## α-cristobalite SiO2(101) with 4.9 Q3 silanols (single Si-OH) per nm², reaction O-Ni(C5H5)* + HCOOH → O-Ni(O2CH)* + CpH (co-reactant's ligand exchange; following O-H* + NiCp2 → O-Ni(C5H5)* + CpH; the grafted Ni is bonded to one O of the surface), periodic surface cell, 1.63 nm²
ωB97M-V//r²SCAN+rVV10 results
remark: r2SCAN+rVV10 missed its lab check on barriers; a barrierless path may exist; a higher saddle may lie on the way; a spin crossing wasn't calculated
energy barrier measured from the adsorbed state: 1.45 eV
ETS − E(separated reactants): 0.54 eV
Eb,rev referenced to the adsorbed products: 0.69 eV

## near-interface O vacancy with 2 N substituted for 2 O beside it, for amorphous HfO2 on amorphous InGa3Zn2O8, a-InGa3Zn2O8 side of interface 1, d = 0.7 Å
TASK results
remark: one site in one model; involves a charge at which two N have bonded as N2 or its anion; the defect moves or rebonds away from this site; includes a wider rearrangement of the stack; the same calculation in HSE06 missed its lab check
+5/0 trap level above the valence band edge of amorphous InGa3Zn2O8: 1.57 eV

## bare In0.5Ga0.5As(110), recoil ejection of Ga from the surface, kick 50° from the outward normal at a random open azimuth to the Ga atom, which has 3 Ga-As bonds to the surface and lies 0.84 Å below the highest atom, 1.46 nm² cell at 0 K
r²SCAN molecular dynamics results
remark: not checked against measurements; it passes close to another atom; a weaker kick sends it skimming sideways, and might free it in the end
minimum recoil energy for ejection: 11.1 eV
ratio of the recoil energy threshold to the removal energy with atoms held fixed: 1.90

## wurtzite GaN [P63mc], Sn on Ga's site next to a vacancy of N, charge +1, spin 1/2, about C1 symmetry, nucleus: Ga with 4 N at 1.94 to 1.96 Å, 5.18 Å from the atom with the most spin
PBEsol on HSE06 geometries results
⁶⁹Ga nuclear quadrupole coupling eQV_zz/h: 7.81 MHz
∫(ρ↑ − ρ↓) dV over the atom's Voronoi cell: 0.009 electrons

## clean TiN(100) surface, surface Ti atom (bonded to 5 N, and to F of the adsorbate; 0.1 Å below the adsorbate-free surface's top heavy atom; one of 2 alike) beside intact adsorbed SiF2, coverage 0.86 × 10¹⁴ cm⁻²
r²SCAN+rVV10 results
smallest bonded Ti–N distance: 2.02 angstrom
length of the longest titanium–nitrogen bond: 2.22 angstrom
bond length between surface Ti and adsorbate F: 2.19 angstrom

## (2×1)-reconstructed Si(100) surface with each dimer atom capped by a single I, etch step (*Si)2(*SiI)SiI + HF(g) → (*Si)2SiIF + *SiHI (HF breaking the Si-Si dimer bond), supercell cross-section 1.18 nm²
transition-state theory on rev-vdW-DF2//r²SCAN+rVV10 results
remark: r2SCAN+rVV10 missed its lab check on barriers; a higher saddle may lie on the way; a lower path may exist; includes the strain of a crowded layer
log₁₀[r(1 Torr, 25 °C)/s⁻¹] for reaction from the gas phase (r per free site): -29.4
log₁₀[r(1 Torr, 250 °C)/s⁻¹] for reaction from the gas phase (r per free site): -15.5
log₁₀[r(1 Torr, 600 °C)/s⁻¹] for reaction from the gas phase (r per free site): -8.0
log10 k (k in s⁻¹, reaction from the adsorbed state, 25 °C): -23.8
log10 k (k in s⁻¹, reaction from the adsorbed state, 250 °C): -8.8

## the aqueous cleavage of the Si-C bond of Si(OH)3-CH2Si(OH)3 (a cluster model of SiC or SiCO) by acid hydrolysis with H3O⁺, 3 further explicit waters, etchant at 1 mol/L, dissociative path
PBE0-D3(BJ)/SMD//B3LYP-D4 results
remark: this method missed its lab check; probably too high, as the hydronium must stay beside the bond
free energy of activation ΔG_act (25 °C, max. rise from reactants or any prior minimum): 152.7 kJ/mol
log10 of the per-bond transition state theory rate in s⁻¹ at 25 °C in 1 M etchant: -14.0

## TiRu [Pm-3m, cubic], zinc atom occupying a titanium lattice site (Zn(Ti))
DFT (r2SCAN) results
Bader charge on Zn: 0.16 e
local magnetic moment on Zn: 0 Bohr magnetons
relaxation volume: -2.2 Å3
d_min(Zn-Ru): 2.69 angstrom
d_min(Zn-Ti): 3.00 angstrom

## baddeleyite-type HfO2, silicon-calcium pair (Si(Hf)–Ca(Hf)), charge -1, spin 1/2, about C1 symmetry, nucleus: Hf with 7 O at 1.99 to 2.27 Å, 2.24 Å from the atom with the most spin
hybrid DFT (HSE06) results
remark: this charge is never the stable one; the isotropic part lacks core polarization
¹⁷⁷Hf A-tensor eigenvalue of smallest magnitude: -19.3 MHz
¹⁷⁷Hf A-tensor eigenvalue of intermediate magnitude: -20.6 MHz
principal component of A(¹⁷⁷Hf) with the largest absolute value: -22.2 MHz

## breaking of the Si-O bond of Si(OH)3-OH by the OH⁻ anion in aqueous medium, associative pathway, 4 additional explicit waters, etchant concentration 1 mol/L
ωB97M-V/SMD//B3LYP-D4 results
remark: this method missed its lab check; the change with temperature is unreliable
free energy of activation ΔG_act (80 °C, max. rise from reactants or any prior minimum): 49.8 kJ/mol
log10 of the per-bond transition state theory rate in s⁻¹ at 80 °C in 1 M etchant: 5.5

## a Ge dangling bond (backed by three Ge) near the interface of HfO2 on Ge(001), 0.7 Å into the Ge from interface 2, the lower (001) face of Ge against HfO2, total charge 0, reaction: Ge• + HCl → Ge-Cl + H
RPBE results
remark: one path at one site in one model; not checked against measurements
ΔE of reaction, isolated reactants to isolated products: 1.71 eV

## amorphous indium-gallium oxide (1:1 In:Ga), O atom (bonded to 2 In and 1 Ga; 2.66 Å from the defect) at an O vacancy (charge 0; the missing O was bonded to 1 In and 2 Ga; nearest metals Ga at 1.5 Å, Ga at 1.7 Å, In at 2.3 Å, In at 3.5 Å and In at 3.6 Å)
LAK on r²SCAN geometries results
remark: such values missed their lab check; a learned potential made the glass
NQCC C_Q for ¹⁷O: 5.52 MHz